{"compound": "a-In–Ga–Zn–O with cation ratio In:Ga:Zn = 5:1:6", "system": "metal atom (of those within 4 Å) whose 1s level changes most at an O vacancy (charge +2)", "method": "HSE06 ΔSCF on r²SCAN geometries", "remark": "not checked against measurements; a learned potential made the glass; some sites include a lasting rearrangement of the glass", "1σ spread of the Zn 2p core-level binding-energy shift over 8 sites where that atom is Zn [eV]": 0.41}
{"compound": "N2 adsorbed on Ni(111)", "method": "rev-vdW-DF2", "ΔZPE_ads [eV]": 0.05, "Bader net charge Q_ads [e]": -0.19, "work function change upon adsorption at one adsorbate per 0.85 nm² [eV]": -0.03, "highest harmonic vibrational frequency of the adsorbate [1/cm]": 2171}